Computed values

Q: What does DFT (LDA) give for Al2 C4 Ti3 W3 (space group P3m1)?
A: The formation energy per atom is -0.60 eV per atom.